[r2SCAN+SOC] TiRu2Si (Fm-3m), (110) surface, 18.9 Å film: work function = 4.34 eV
[PET-MAD-S 1.6+D3(BJ) (machine-learned potential)] SrIn2N2 (P63/mmc): formation energy = -0.52 eV/atom
[PBEsol] Y2Rh3Au (R-3m), neutral missing Y atom (v_Y), 24 atoms per supercell, pure elements as reference: formation energy = 2.41 eV
[r²SCAN] Ca4MgCo3S8 (Fmm2): volume = 19.9 Å³/atom
[PBEsol] HfSnO4 (I-4m2), neutral Sn vacancy, 30-atom cell, from the pure elements: formation energy = 12.21 eV
[HSE06] Y4SnTe4 (C2/m), (010) surface, film thickness 8.6 Å (remark: doubtful: it includes the strain energy of another functional's geometry): surface energy = 0.76 J/m2
[r²SCAN] Cs2AgVS4 (Fddd), vanadium-site Ti (Ti_V), sublattice concentration 1/4 (remark: doubtful): net spin moment of the cell = 0.984 μB
[LDA+U] SmCuSi (P63/mmc), (11-20) surface, 4.1 Å film: magnetic moment = 2.14 μB/atom
[PBEsol] ordered AgCl0.5Br0.5 (I-42d): formation energy = -0.39 eV/atom
[vdW-DF2] ScFe6Ge4 (R-3m), (0001) surface, film thickness 19.6 Å (remark: not the ground state): density of states within about 0.2 eV of the Fermi level = 1.024 states/eV per atom, spin polarisation near the Fermi level = -24.34 %, largest spin moment on one atom = 2.082 μB
[MACE-MPA-0 (machine-learned potential)] gersdorffite (nickel arsenic sulfide) (P213), neutral S on the As site (S_As), 24 atoms per supercell, pure elements as reference: formation energy = 0.35 eV
[HISS] CaWO4 (I41/amd), (100) surface, 7.4 Å film (remark: doubtful: it includes the strain energy of another functional's geometry): surface energy = 0.38 J/m2